DFT results

- isolated system of one neutral xenon atom and one neutral rhenium atom, lowest state found, head-on (180° c.m. scattering), c.m. energies: scalar-relativistic CCSD(T) (remark: not checked against measurements; lacks spin-orbit coupling, which matters here) distance of closest approach r<sub>0</sub> at E = 1 eV 2.687 Å, distance of closest approach r<sub>0</sub> at E = 3 eV 2.277 Å, distance of closest approach r<sub>0</sub> at E = 10 eV 1.909 Å, distance of closest approach r<sub>0</sub> at E = 30 eV 1.606 Å, distance of closest approach r<sub>0</sub> at E = 100 eV 1.295 Å
- isolated system of one neutral selenium atom and one neutral iodine atom, lowest state found, head-on (180° c.m. scattering), c.m. energies: scalar-relativistic Hartree-Fock (remark: not checked against measurements) distance of closest approach r<sub>0</sub> at E = 1000 eV 0.679 Å, distance of closest approach r<sub>0</sub> at E = 3000 eV 0.4768 Å
- isolated system of one neutral rubidium atom and one neutral yttrium atom, lowest state found, head-on (180° c.m. scattering), c.m. energies: scalar-relativistic PBE0 (remark: not checked against measurements) distance of closest approach r<sub>0</sub> at E = 1000 eV 0.635 Å, distance of closest approach r<sub>0</sub> at E = 3000 eV 0.455 Å
- isolated system of one neutral bromine atom and one neutral technetium atom, lowest state found, head-on (180° c.m. scattering), c.m. energies: scalar-relativistic MP2 (remark: not checked against measurements) distance of closest approach r<sub>0</sub> at E = 1000 eV 0.635 Å, distance of closest approach r<sub>0</sub> at E = 3000 eV 0.4585 Å
- isolated system of one neutral xenon atom and one neutral osmium atom, lowest state found, head-on (180° c.m. scattering), c.m. energies: scalar-relativistic ωB97M-V (remark: not checked against measurements; lacks spin-orbit coupling, which matters here) distance of closest approach r<sub>0</sub> at E = 1 eV 2.481 Å, distance of closest approach r<sub>0</sub> at E = 3 eV 2.122 Å, distance of closest approach r<sub>0</sub> at E = 10 eV 1.842 Å, distance of closest approach r<sub>0</sub> at E = 30 eV 1.575 Å, distance of closest approach r<sub>0</sub> at E = 100 eV 1.283 Å
- isolated system of one neutral nitrogen atom and one neutral krypton atom, lowest state found, head-on (180° c.m. scattering), c.m. energies: scalar-relativistic r²SCAN (remark: not checked against measurements) distance of closest approach r<sub>0</sub> at E = 1000 eV 0.4041 Å, distance of closest approach r<sub>0</sub> at E = 3000 eV 0.2563 Å
- isolated system of one neutral argon atom and one neutral cadmium atom, lowest state found, head-on (180° c.m. scattering), c.m. energies: scalar-relativistic MP2 (remark: not checked against measurements) distance of closest approach r<sub>0</sub> at E = 1000 eV 0.584 Å, distance of closest approach r<sub>0</sub> at E = 3000 eV 0.395 Å
- an isolated pair of neutral O and Rh atoms, lowest electronic state found, head-on collision, by centre-of-mass energy: scalar-relativistic MP2 (remark: not checked against measurements) distance of closest approach r<sub>0</sub> at E = 1000 eV 0.4463 Å
- an isolated pair of neutral Na and Ar atoms, lowest electronic state found, head-on collision, by centre-of-mass energy: scalar-relativistic Hartree-Fock (remark: not checked against measurements) distance of closest approach r<sub>0</sub> at E = 1000 eV 0.3943 Å, distance of closest approach r<sub>0</sub> at E = 3000 eV 0.2388 Å
- isolated system of one neutral rubidium atom and one neutral iridium atom, lowest state found, head-on (180° c.m. scattering), c.m. energies: scalar-relativistic r²SCAN (remark: not checked against measurements; lacks spin-orbit coupling, which matters here) distance of closest approach r<sub>0</sub> at E = 1 eV 1.973 Å, distance of closest approach r<sub>0</sub> at E = 3 eV 1.837 Å, distance of closest approach r<sub>0</sub> at E = 10 eV 1.640 Å, distance of closest approach r<sub>0</sub> at E = 30 eV 1.430 Å, distance of closest approach r<sub>0</sub> at E = 100 eV 1.175 Å
- isolated system of one neutral iron atom and one neutral mercury atom, lowest state found, head-on (180° c.m. scattering), c.m. energies: scalar-relativistic MP2 (remark: not checked against measurements) distance of closest approach r<sub>0</sub> at E = 300 eV 0.881 Å
- isolated system of one neutral phosphorus atom and one neutral barium atom, lowest state found, head-on (180° c.m. scattering), c.m. energies: scalar-relativistic Hartree-Fock (remark: not checked against measurements) distance of closest approach r<sub>0</sub> at E = 1000 eV 0.578 Å, distance of closest approach r<sub>0</sub> at E = 3000 eV 0.3877 Å
- isolated system of one neutral argon atom and one neutral cobalt atom, lowest state found, head-on (180° c.m. scattering), c.m. energies: scalar-relativistic Hartree-Fock (remark: not checked against measurements) distance of closest approach r<sub>0</sub> at E = 1 eV 2.477 Å, distance of closest approach r<sub>0</sub> at E = 3 eV 1.985 Å, distance of closest approach r<sub>0</sub> at E = 10 eV 1.567 Å, distance of closest approach r<sub>0</sub> at E = 30 eV 1.242 Å, distance of closest approach r<sub>0</sub> at E = 100 eV 0.916 Å, distance of closest approach r<sub>0</sub> at E = 300 eV 0.695 Å
- isolated system of one neutral bromine atom and one neutral cesium atom, lowest state found, head-on (180° c.m. scattering), c.m. energies: scalar-relativistic LDA (remark: not checked against measurements) distance of closest approach r<sub>0</sub> at E = 1000 eV 0.689 Å, distance of closest approach r<sub>0</sub> at E = 3000 eV 0.4832 Å
- isolated system of one neutral phosphorus atom and one neutral tin atom, lowest state found, head-on (180° c.m. scattering), c.m. energies: scalar-relativistic Hartree-Fock (remark: not checked against measurements) distance of closest approach r<sub>0</sub> at E = 1000 eV 0.562 Å, distance of closest approach r<sub>0</sub> at E = 3000 eV 0.3797 Å
- isolated system of one neutral arsenic atom and one neutral silver atom, lowest state found, head-on (180° c.m. scattering), c.m. energies: scalar-relativistic LDA (remark: not checked against measurements) distance of closest approach r<sub>0</sub> at E = 1 eV 1.810 Å, distance of closest approach r<sub>0</sub> at E = 3 eV 1.725 Å, distance of closest approach r<sub>0</sub> at E = 10 eV 1.561 Å, distance of closest approach r<sub>0</sub> at E = 30 eV 1.357 Å, distance of closest approach r<sub>0</sub> at E = 100 eV 1.111 Å, distance of closest approach r<sub>0</sub> at E = 300 eV 0.884 Å